Calculated properties

## reaction Ni(acac)2* → Ni(acac)* + acac* on Ni/Si-terminated NiSi(111) precovered with 7.8 Ni per nm², 1.54 nm² cell, acac: acetylacetonate
harmonic transition-state theory on RPBE//rev-vdW-DF2 results
remark: the surface itself rearranges; DFT didn't follow the whole path; may be too fast, as any rise to the separated fragments isn't counted
log10 of the forward rate constant in s⁻¹ (200 °C): 8.9
log10 of the forward rate constant in s⁻¹ (300 °C): 9.7
log10 of the forward rate constant in s⁻¹ (400 °C): 10.3
log10 of the reaction probability per collision from the gas (300 °C): -8.3

## Rh_3 cluster on the hydroxylated (-111) surface of monoclinic HfO2 with 2.3 nm⁻² terminal OH and 2.3 nm⁻² bridging OH, minimum-energy surface-parallel geometry
r2SCAN+rVV10 results
shortest Rh-Rh distance within the cluster: 2.31 Å
shortest distance to a surface O atom: 2.16 Å
net Bader charge on the cluster: 0.11 e
net Hirshfeld spin moment on the cluster: 4.8 μB
adhesion energy against the free cluster frozen in this shape (positive if bound): 4.31 eV

## wurtzite-type ZnO with beryllium substituted on 8.33% of the cation sites, (0001) film under -2% biaxial strain, one quasirandom Zn44Be4O48 supercell, lowest of the unconstrained polarization-reversal paths found, 48 f.u. reversed
r2SCAN+rVV10 results
remark: not checked against measurements
switching barrier: 71.1 meV per formula unit

## gaseous Rh(Me-amd)(C2H4), name: (N,N'-dimethylacetamidinato)(ethylene)rhodium
G0W0@ωB97X-D3(BJ)//ωB97X-D3(BJ) results
remark: not checked against measurements
binding energy of occupied level 7 (counted from the highest, with levels of like energy grouped): 11.5 eV
binding energy of occupied level 8 (counted from the highest, with levels of like energy grouped): 11.9 eV
binding energy of occupied level 9 (counted from the highest, with levels of like energy grouped): 12.3 eV
binding energy of occupied level 10 (counted from the highest, with levels of like energy grouped): 13.5 eV
binding energy of occupied level 11 (counted from the highest, with levels of like energy grouped): 14.1 eV
binding energy of occupied level 12 (counted from the highest, with levels of like energy grouped): 14.4 eV

## Co substituting for Si at the coincidence interface of C54 TiSi2(001) with Si-terminated 3C-SiC(111), one solute per 0.59 nm² of interface, 3:7 surface-cell match, rotation angle 10.7°, SiC under 1.6% and 1% in-plane strain, a shortest, c longest
DFT (PBEsol) results
remark: not checked against measurements; an idealized interface, with no sites tried inside the SiC
segregation energy from a substitutional site in bulk TiSi2 (negative if bound) (most stable site): -2.74 eV

## gaseous Sn(SiMe3)Cl3, name: trichloro(trimethylsilyl)tin
binary-encounter-Bethe (BEB) theory on G0W0 levels//ωB97X-D3(BJ) results
remark: not checked against measurements
total electron-impact ionization cross section at 100 eV: 25.4 Å²
total electron-impact ionization cross section at 200 eV: 19.3 Å²
total electron-impact ionization cross section at 500 eV: 11.0 Å²
total electron-impact ionization cross section at 1000 eV: 6.54 Å²

## gas-phase dissociative electron attachment e⁻ + Nb(O)H(OiPr)2 → NbH(OiPr)2 + O⁻
r2SCAN-D4//ωB97X-D3(BJ) results
remark: not checked against measurements
thermochemical threshold energy at 0 K: 6.28 eV

## amorphous InGaZnO_x (In/Ga/Zn molar ratio 1/3/2), O atom (bonded to 1 In, 1 Ga and 1 Zn; to 2 In and 2 Zn without the defect; 2.77 Å from the defect) at interstitial H (charge -1; as a hydroxyl; nearest metals Zn at 2.4 Å, Ga at 2.4 Å, In at 2.7 Å, Zn at 2.8 Å and Zn at 2.8 Å)
r2SCAN meta-GGA results
remark: not checked against measurements; a learned potential made the glass; metals trap two of the electrons, and in HSE06 such forms are almost never as stable as charge +1; without the cell's charged background, about 0.2 eV higher per unit of positive charge; with the core hole its sign may differ
initial-state O 1s binding-energy shift (relative to its element's mean in the defect-free film): -0.76 eV
initial-state O 1s binding-energy shift (relative to the same atom without the defect): -0.35 eV